{"formula": "amorphous SiO₂ with 4.1 OH/nm²", "case": "reaction [C5H9O2]* + HfCp(NMe2)3 → NMe2* + [C5H9O2]Hf(C5H5)(NMe2)2 (HfCp(NMe2)3 = (cyclopentadienyl)tris(dimethylamido)hafnium) at a full inhibitor layer of pivalic acid (bound by tBuCOOH + OH* → C5H9O2* + H2O; 2.8 per nm²), surface cell area 1.45 nm²", "xc": "optB88-vdW//r2SCAN+rVV10", "remark": "not checked against measurements; one patch of a glass that a learned potential made; the slab has a lower form", "reaction energy (from the separated reactants to the adsorbed products) [eV]": -1.46, "reaction energy (from the separated reactants to the separated products) [eV]": -0.81}
{"formula": "F atom transfer from adsorbed CH₃F to the Si-terminated (112) surface of tetragonal WSi₂, leaving CH₃*", "xc": "RPBE//rev-vdW-DF2", "remark": "not checked against measurements", "reaction energy (each species adsorbed separately) [eV]": -3.02}
{"formula": "surface reaction cyclo[CH₂CH₂CH₂CHCH₂CH₂CHCH](ads) → cod(ads) + H(ads) on Rh(211)", "case": "cod: 1,5-cyclooctadiene", "xc": "RPBE//rev-vdW-DF2", "remark": "not checked against measurements", "reaction energy (each species adsorbed separately) [eV]": -0.56}
{"formula": "otherwise H-covered Si(110)", "case": "reaction CH3* + H* → CH4(g) (recombinative desorption) at two top atoms that surface each other across a trough (Si-CH3 and Si-H), 1.25 nm² cell", "xc": "r2SCAN+rVV10", "remark": "not checked against measurements", "reaction energy (to the separated products) [eV]": 1.96, "reaction energy (to the adsorbed products, before desorption) [eV]": 1.86, "desorption energy of the gaseous product [eV]": 0.10}
{"formula": "reaction Ru(chd)(CO)2* → Ru(chd)(CO)* + CO* on Ru(10-11)", "case": "chd: 1,3-cyclohexadiene", "xc": "RPBE//rev-vdW-DF2", "remark": "this method puts whole depositions too far uphill", "reaction energy (each species adsorbed separately) [eV]": -0.23}
{"formula": "cyclo[C(CHCH₃)CHCHCHCH](ads) → cyclo[C(CHCH₃)CCHCHCH](ads) + H(ads) over Si-terminated NiSi₂ (111)", "xc": "r2SCAN+rVV10//rev-vdW-DF2", "remark": "not checked against measurements", "reaction energy (each species adsorbed separately) [eV]": 0.42}
{"formula": "clean Si(001)-2×1, strained by −3.0% in its plane", "case": "reaction As (adatom) + Si (top layer) → As (top layer) + Si (adatom) (an adatom's exchange into the top layer), 2.22 nm² cell", "xc": "rev-vdW-DF2//r2SCAN+rVV10", "remark": "not checked against measurements; a bare dimer is flat rather than buckled in some state", "reaction energy [eV]": -0.05}
{"formula": "Mo(C₆H₆)(CO)₂(a) → Mo(C₆H₆)(CO)(a) + CO(a) on the molybdenum (110) surface", "xc": "rev-vdW-DF2", "remark": "this method puts whole depositions too far uphill; close to its periodic image, so may depend on the cell's size", "reaction energy (each species adsorbed separately) [eV]": -0.06}